Computed values

Q: What does DFT-LDA give for trigonal AlLuO3 (P3m1) (remark: doubtful: it includes the strain energy of another functional's geometry)?
A: The ΔEf is -3.36 eV/atom.

Q: What does SCAN give for monoclinic Ta3NiSi4 (Pm) (-4.5% (001) biaxial strain) (remark: doubtful: the average over energy may be far from the value at the Fermi level itself, and can even change the other way)?
A: The density of states N(E) averaged over approximately EF ± 0.2 eV is 0.344 states/eV per atom.

Q: What does LDA (VWN) give for rhombohedral MoSTe (R3m) (+2.4% equibiaxial strain in (0001), other strain components zero)?
A: The calculated direct band gap is 1.229 eV.

Task: estimate the DFT (PBEsol) result for trigonal ordered Ge0.25Si0.75 (P3m1).
Answer: calculated band gap 0.22 eV

Task: estimate the MACE-MPA-0 (machine-learned potential) result for orthorhombic VAsBr (Cmmm) (remark: doubtful: it relaxed to a cell whose proportions differ from the given one's by over 8%).
Answer: mean atomic volume 23.4 Å³/atom

Task: estimate the PET-OMat-S (machine-learned potential) result for orthorhombic Al2ZrO5 (Cmcm) (+3% (001) biaxial strain).
Answer: mean atomic volume 11.8 Å³/atom

Q: What does DFT-LDA give for VTaC2 (P2/m)?
A: The density of states N(E) averaged over approximately EF ± 0.4 eV is 0.443 states/eV per atom.

Task: estimate the HSE06@PBE result for tetragonal Ba2ZrPbO6 (P4/mmm).
Answer: calculated direct band gap 3.697 eV

Q: What does DFT-LDA give for an ultrathin sheet of BiSb3Se6?
A: The calculated direct band gap is 0.899 eV.

Q: What does DFT (PBE) give for cubic HfO2 (Fm-3m)?
A: The ρ is 10.55 g/cc, the mean nearest-neighbour distance is 2.207 Å, the unit cell dimension a is 5.098 Å and the smallest separation between any hafnium atom and another atom is 2.207 Å.
Experiment gives it a density of 10.43 g/cm³ (cubic) and a = 5.12 Å (fluorite).

Q: What does r²SCAN+rVV10 give for Ge2Al2Te5 (P-3m1) (remark: doubtful: it includes the strain energy of another functional's geometry)?
A: The ΔEf is -0.24 eV/atom.

Task: estimate the rev-vdW-DF2 result for orthorhombic B2NP (Pmm2).
Answer: ΔEf -0.28 eV/atom

Task: estimate the DFT (r2SCAN) result for Au2PdSn (Fm-3m).
Answer: ρ 14.28 g/cc, mean nearest-neighbour distance 2.859 Å, unit cell dimension a 6.603 Å and average of the 8 shortest interatomic distances from the Pd site 2.859 Å

Task: estimate the DFT (r2SCAN) result for monoclinic B3P2As (Cm).
Answer: mean atomic volume 12.3 Å³/atom

Task: estimate the DFT (PBE) result for an ultrathin sheet of Hf2SnS3Se3 (remark: doubtful).
Answer: electron affinity 5.46 eV

Task: estimate the PBE+D3(BJ) result for trigonal WMoS2Se2 (P3m1) (+0.5% (0001) biaxial strain).
Answer: mean atomic volume 18.6 Å³/atom

Q: What does revPBE give for cubic CdSn3O4 (Pm-3m)?
A: The density of states N(E) averaged over approximately EF ± 0.2 eV is 0.093 states/eV per atom.

Task: estimate the DFT (PBE) result for monoclinic PtPdSi2 (P21/m) (remark: doubtful: it includes the strain energy of another functional's geometry).
Answer: ΔEf -0.57 eV/atom

Task: estimate the EAM (force field) result for hcp Ru (P63/mmc) (-1.5% biaxial strain in the (10-10) plane).
Answer: energy relative to the unstrained structure 15.35 meV per atom and average in-plane stress (tensile positive) -12.93 GPa

Q: What does DFT (PBE) give for trigonal YSc5N6 (P-3m1) (remark: doubtful: it includes the strain energy of another functional's geometry)?
A: The ΔEf is -2.09 eV/atom.

Q: What does PET-OMat-S (machine-learned potential) give for W2ReO9 (Cmmm)?
A: The Voigt–Reuss–Hill shear modulus is 109.4 GPa, the aggregate Young's modulus Y (VRH) is 270.7 GPa, the Voigt-Reuss-Hill Poisson ratio ν_VRH is 0.237, the longitudinal sound speed in the polycrystalline material is 7.131 km s⁻¹, the polycrystalline transverse sound velocity is 4.186 km s⁻¹ and the Debye characteristic temperature from elastic data is 554.5 K.

Task: estimate the DFT-LDA result for hexagonal NbW3Te8 (P-6m2) (remark: doubtful).
Answer: density of states N(E) averaged over approximately EF ± 0.4 eV 0.279 states/eV per atom

Q: What does PBE+D3(BJ) give for trigonal VPt2Se4Te2 (P-3m1) (at 2 gigapascals)?
A: The mean atomic volume is 21.0 Å³/atom.

Q: What does DFT (PBE) give for Cu2O (Fm-3m) (remark: doubtful: the cell is unstable against strain in DFT)?
A: The c11 is 150.8 GPa, the c12 is 104.6 GPa and the c44 is -21.93 GPa.